{"compound": "(21-31) twin in hcp Ru doped with F at the boundary", "system": "1 solute atom per 0.93 nm²", "method": "DFT-PBEsol", "remark": "only its sign in r2SCAN was checked against measurements", "ΔW_sep per solute atom (Rice-Wang), as-cleaved solute site, negative for embrittlement [eV]": -3.29}
{"compound": "Ta substituting for Si at the coincidence interface of Si-terminated CoSi2(111) with Ta-terminated WC-type TaN(0001)", "system": "one impurity atom per 0.86 nm², near-coincidence match of 7:12 surface cells, in-plane rotation 10.9°, misfit accommodated by straining TaN -2.2% and -2.2%", "method": "DFT-PBEsol", "remark": "the same calculation in r2SCAN missed its lab check; an idealized interface, with no sites tried inside the TaN; the conductor would break within itself first", "Rice-Wang strengthening energy per solute atom (positive = strengthening, negative = embrittling), solute remaining on the CoSi2 surface [eV]": 0.24}
{"compound": "Ni substituting for Si at the coincidence interface of tetragonal MoSi2(110) with Ti-terminated TiN(111)", "system": "one impurity atom per 0.71 nm², near-coincidence match of 4:9 surface cells, in-plane rotation 0.1°, misfit accommodated by straining TiN 0.9% and 0.6%", "method": "DFT (r2SCAN)", "remark": "this method missed its lab check; an idealized interface, with no sites tried inside the TiN; the conductor would break within itself first", "Rice-Wang strengthening energy per solute atom (positive = strengthening, negative = embrittling), solute remaining on the TiN surface [eV]": 0.60, "solute-induced change in the work of separation per unit area, with the solute left on the TiN fracture surface [J m-2]": 0.14}
{"compound": "fcc Rh Σ9 (221)[1-10] symmetrical tilt grain boundary with Ag impurity", "system": "1 solute atom per 0.87 nm²", "method": "RPBE", "remark": "only its sign in r2SCAN was checked against measurements", "free-surface minus interface segregation energy per solute atom (Rice-Wang, negative = embrittling), with the most stable site on either fracture surface [eV]": -1.11}
{"compound": "chromium at the coincidence-lattice interface of copper (111) with the titanium-terminated (111) face of TiN", "system": "one impurity atom per 0.66 nm², near-coincidence match of 4:3 surface cells, in-plane rotation 30°, misfit accommodated by straining TiN -2.4% and -2.4%", "method": "DFT (r2SCAN)", "remark": "this method missed its lab check; an idealized interface, with no sites tried inside the TiN; the conductor would break within itself first", "Rice-Wang change in work of separation per solute atom, solute on the Cu fracture surface (negative if embrittling) [eV]": 0.00, "areal change in interface separation energy caused by the solute, solute left on the Cu surface [J m-2]": 0.00}
{"compound": "Cl at the coincidence interface of Cu(111) with two sheets of 2H-MoS2", "system": "one impurity atom per 1.04 nm², near-coincidence match of 19:12 surface cells, in-plane rotation 6.6°, misfit accommodated by straining MoS2 -0.2% and -0.2%", "method": "r2SCAN+rVV10", "remark": "the same calculation in r2SCAN missed its lab check; an idealized interface, with no sites tried inside the MoS2", "Rice-Wang change in work of separation per solute atom, solute on the Cu fracture surface (negative if embrittling) [eV]": -2.44, "areal change in interface separation energy caused by the solute, solute left on the Cu surface [J m-2]": -0.37}
{"compound": "Au at the Σ5 (001) twist GB in bcc Mo", "system": "1 solute atom per 0.99 nm²", "method": "RPBE", "remark": "only its sign in r2SCAN was checked against measurements", "ΔW_sep per solute atom (Rice-Wang), as-cleaved solute site, negative for embrittlement [eV]": -1.41}
{"compound": "Zr-segregated Cu(111)/Ru(0001) coincidence interface", "system": "solute coverage 1 atom per 0.72 nm², 13:12 coincidence cell, 16.1° rotation, Ru strained -2.7% and -2.7%", "method": "DFT (r2SCAN)", "remark": "this method missed its lab check; an idealized interface, with no sites tried inside the Ru; the conductor would break within itself first", "Rice-Wang change in work of separation per solute atom, solute on the Ru fracture surface (negative if embrittling) [eV]": -0.09, "areal change in interface separation energy caused by the solute, solute left on the Ru surface [J m-2]": -0.02}